formula & case & theory & remark & result \\
\hline
silicon (100) surface (2×1) whose dimers each carry one hydrogen atom and one NH$_{2}$ group, with all the groups on the same side of the row & In atom (in C2H6In; bonded to 2 C, and to 2 N of the surface) of the adsorbed product of the step N-H* + InMe3 → N-InMe2* + CH4, adsorbed at an areal density of 0.85/nm² & r2SCAN+rVV10 & the product may have lower forms & shortest In-C bond distance 2.16 Å; longest In–C bond 2.17 Å; shortest In–N bond length to the surface 2.14 Å; max. In-N bond length (adsorbate-substrate) 2.44 Å; height above the topmost non-hydrogen atom of the adsorbate-free surface 1.3 Å \\
AlN(0001), with three F for every four top Al atoms & In atom (bonded to 2 C, and to F of the surface) of intact adsorbed InMe3, coverage 1.00 per nm² & r2SCAN+rVV10 & the slab has an unscreened polarization field; partly dissociated, with a bond stretched by over 18%; at best metastable, as a reacted form is lower; a bond of the surface opens & shortest In-C bond distance 2.11 Å; longest In–C bond 2.14 Å; length of the In-F bond to the substrate 2.20 Å; height above the topmost non-hydrogen atom of the adsorbate-free surface 1.6 Å \\